First-principles data

* bare amorphous Al2O3, reaction Ru(tmm)(CO)3 → Ru(tmm)(CO)2* + CO (Ru(tmm)(CO)3 = tricarbonyl(trimethylenemethane)ruthenium) at a full inhibitor layer of aniline (bound by aniline → C6H6N* + H*; 2.7 per nm²), less one molecule per cell,, 1.11 nm² cell: r2SCAN+rVV10 (remark: an unconfirmed saddle; one patch of a glass that a learned potential made) reacting Ru–O bond distance at the saddle point 2.72 angstrom, reacting Ru–C bond distance at the saddle point 2.74 angstrom